We ran EAM (force field) on Mo2CuAl (P4/mmm) (remark: doubtful: the cell is unstable against strain in DFT) and found that its elastic stiffness coefficient c11 is 123.3 GPa, its elastic stiffness coefficient c12 is 123.7 GPa, its elastic stiffness coefficient c13 is 85.74 GPa, its elastic stiffness coefficient c33 is 122.0 GPa and its elastic stiffness coefficient c44 is 47.65 GPa.